We ran r2SCAN on the recoil ejection of H from the surface of β-phase Si3N4(0001) functionalized with 6.0 OH nm⁻² and 6.0 NH nm⁻² (PKA: H with 1 H–N bond to the surface, depth from topmost atom: 0.69 Å, direction: outward normal, cell: 1.50 nm², temperature: 0 K) (remark: not checked against measurements) and found that its frozen-atom removal energy (to take neutral H far away with every atom frozen) is 4.86 eV.

When the gas-phase dissociation CrCp(CO)(NO)⁺ → CrCp(NO)⁺ + CO is calculated with ωB97M-V//ωB97X-D3(BJ) (remark: not checked against measurements; a ground state's spin is unsure; spin-contaminated), the dissociation energy at 0 K is 1.10 eV.

We ran r2SCAN+rVV10 on the reaction Ga(C2H5)3(g) + H* → Ga(C2H5)2* + C2H6(g) (exchange with a surface group; the molecule's C atom bonds to the surface group's H atom, and the rest of the molecule stays on the surface) at a surface P atom on H-covered In0.5Ga0.5P(001)-2×2 (one H on each dimer, 1.28 nm² cell) (remark: not checked against measurements; one random arrangement of the alloy) and found that its activation barrier (from the adsorbed state) is 0.96 eV, its transition-state energy (relative to the separated reactants) is -0.36 eV, its reverse barrier (from the adsorbed products) is 1.23 eV and its overall barrier (largest rise from any state to a later one, desorption included) is 0.96 eV.

When the band of the bend of OH bonded to Si (the lower in wavenumber of 2 such; one mode per cell) at the reacting site after the step O-Ru(EtCp)* + N2H4 → O-Ru(NHNH2)* + EtCpH (earlier: Ru(EtCp)(dmpd) binds at O-H and loses dmpd as Hdmpd; dmpd = 2,4-dimethylpentadienyl) on α-cristobalite SiO2(101) with 4.9 single silanols per nm² (1.6 nm² cell) is calculated with r2SCAN+rVV10 (remark: such values missed their lab check in r2SCAN+rVV10; the product may have lower forms), the harmonic wavenumber is 1050 cm-1 and the harmonic wavenumber with D in place of H is 793 cm-1.

When La on Hf's site next to Sc on Hf's site in HfZrO4 [Pc] (polar orthorhombic phase, Hf and Zr in alternate (001) planes, charge -1, spin 1/2, about C1 symmetry, nucleus: Sc with 7 O at 2.06 to 2.31 Å, part of the defect, 2.1 Å from the atom with the most spin) is calculated with DD-PBE0 on HSE06 geometries (remark: this charge is never the stable one), the net spin on the atom (in its Voronoi cell) is -0.010 electrons.

When the gas-phase abstraction Ta((CH3)3CN)(N(CH3)2)3 + OH → Ta((CH3)3CN)(CH3NCH2)(N(CH3)2)2 + H2O is calculated with PBE0-D3(BJ)//ωB97X-D3(BJ) (remark: the same calculation in ωB97M-V missed its lab check on transition metals' reaction enthalpies), the reaction enthalpy at 298 K is -117.6 kJ/mol.

We ran r2SCAN+rVV10//rev-vdW-DF2 on the reaction [Al(N(CH3)2)3]2(g) + 1/2 [NiCl2]2(g) → Ni(s) + 2 Al(N(CH3)2)2Cl(g) + 2 CH3NCH2(g) + H2(g) (remark: this method missed its lab check, putting depositions too far uphill) and found that its electronic reaction energy is 2.41 eV, its reaction free energy with each gas at 1 bar (200 °C) is -0.71 eV, its reaction free energy with each gas at 1 bar (300 °C) is -1.28 eV and its reaction free energy with each gas at 1 bar (400 °C) is -1.84 eV.

We ran r2SCAN + defect scattering theory on the Al vacancy complexed with an interstitial O atom in tetragonal Al3Zr [I4/mmm] (D0_23 phase, vacant Al 4d site) (remark: not checked against measurements) and found that its residual resistivity in the dilute limit (averaged over directions) is 31.3 μΩ cm per at.%, its residual resistivity in the dilute limit (along a) is 18.1 μΩ cm per at.% and its residual resistivity in the dilute limit (along c) is 57.8 μΩ cm per at.%.

When perovskite-phase CaTiO3 with Na occupying 1 of the Ca sites and F occupying 1 of the O sites in 8 formula units (min-energy config. found, stress = 0, SG Pm) is calculated with r2SCAN+rVV10 (remark: not checked against measurements), the mean bond length of Ca is 2.460 Å, the shortest bond of Ca is 2.298 Å, the effective coordination number of Ca is 7.7, the largest displacement of Ca from its ideal site is 0.35 Å, the mean bond length of Na is 2.462 Å and the shortest bond of Na is 2.235 Å.

We ran RPBE on Si diffusion along the Σ5 (210)[001] symmetric tilt grain boundary in fcc Al (remark: the same calculation in r2SCAN missed its lab check) and found that its segregation energy from its most stable site in bulk Al (negative if bound) is -0.29 eV.

We ran r2SCAN+rVV10 on WS2 [P63/mmc] (2H polytype, in tension along [10-10], other stresses relaxed) and found that its gap between the layers (at 0% tensile strain) is 3.117 Å, its gap between the layers (at 1% tensile strain) is 3.117 Å, its gap between the layers (at 2.5% tensile strain) is 3.116 Å, its gap between the layers (at 5% tensile strain) is 3.110 Å, its gap between the layers (at 7.5% tensile strain) is 3.102 Å and its gap between the layers (at 10% tensile strain) is 3.095 Å.

When aqueous-phase Si–Si bond scission in the SiF3-SiH3 cluster model of Si through acid hydrolysis by H3O⁺ (3 extra explicit H2O, [etchant] = 1 M, associative pathway) is calculated with PBE0-D3(BJ)/SMD//B3LYP-D4 (remark: this method missed its lab check; probably too high, as the hydronium must stay beside the bond), the Gibbs energy barrier at 25 °C (largest rise from the reactants or any minimum reached first) is 167.7 kJ/mol and the log10 of the Eyring rate per bond in s⁻¹ (25 °C, 1 mol/L of etchant) is -16.6.